Formula; Space group; System; Method; Remark; Result
SnPtS4; P2/m; sheet, 2 layers; r²SCAN+rVV10; -; electron affinity χ 4.97 eV
Co2NiSi6; Immm; (110) surface, 6.1 Å film; SevenNet-l3i5 (machine-learned potential); -; γ_surf 1.40 J m⁻²
In (indium); -; slab model of the (001) surface, slab thickness of about 11 Å; PBEsol; doubtful: the k-mesh, or the interpolation on it, may be too coarse; D(E) averaged from about 0.2 eV below to about 0.2 eV above E_F 0.491 states/eV per atom
SnTiBa₂O₆; Amm2, No. 38; neutral oxygen vacancy defect (Vac_O) (next to 1 Sn and 1 Ti), 40-atom simulation cell, with respect to the elemental phases; r2SCAN; -; E_form 4.70 eV
HfZrO₄ (HZO); I-4m2, No. 119; neutral zirconium vacancy defect (Vac_Zr), 30-atom simulation cell; r2SCAN; -; "average outward movement of the atoms coordinating the defect site 0.201 Å; max. displacement of host atoms 0.298 Å"
NbTaC₂; P4/mmm, No. 123; (110) facet, thickness t = 8.9 Å; PW91; -; workfunction 3.59 eV
MgGaInO₄; R3m, No. 160; neutral indium-on-gallium antisite defect (In_Ga), 28-atom simulation cell, with respect to the elemental phases; MACE-MPA-0 (machine-learned potential); -; E_form 1.34 eV
thallium indium disulfide-II; -; (11-20) facet, thickness t = 3.8 Å; PBEsol; -; "average nearest-neighbour interatomic distance 2.619 Å; slab thickness between the outermost nuclei 2.133 Å; minimum nearest-neighbour distance 2.485 Å"
GeSi₂N₄; Pm, No. 6; -; PBEsol; -; "cell length a 7.740 Å; length of lattice vector b 2.966 Å; unit-cell edge length c 7.768 Å; crystal density 3.962 g cm⁻³; average nearest-neighbour interatomic distance 1.749 Å; conventional-cell β 119.7 °"
GaAlN2; Cm; neutral Ga vacancy (site 2 of 3), 24-atom cell; PBE; -; largest local magnetic moment (spin contribution) 0.265 Bohr magnetons
AlGa₂As₃; Imm2, No. 44; (100) facet, thickness t = 8.0 Å; LDA; -; IP 5.31 eV
PtSnS₃Se; Ima2, No. 46; neutral sulfur-on-platinum antisite defect (S_Pt), 24-atom simulation cell, with respect to the elemental phases; revTPSS; doubtful: it includes the strain energy of another functional's geometry; E_form 2.68 eV
silicon-III; -; neutral vacancy (Vac_Si), 32-atom simulation cell; PBE; -; "average outward movement of the atoms coordinating the defect site -0.397 Å; max. displacement of host atoms 1.133 Å"
Zr2NbN3; P-3m1; (10-10) surface, 5.6 Å film; PBE; -; "average nearest-neighbour interatomic distance 2.089 Å; slab thickness between the outermost nuclei 4.344 Å; minimum nearest-neighbour distance 1.957 Å"
Ti₄C₃N; R-3m, No. 166; neutral titanium vacancy defect (Vac_Ti) (next to 6 C), 32-atom simulation cell, with respect to the elemental phases; PBE; -; E_form 8.36 eV
CSi3; P3m1; (11-20) surface, 6.7 Å film; PBEsol; doubtful: the gap is so narrow that the bands may be crossed or inverted; calculated band gap 0.14 eV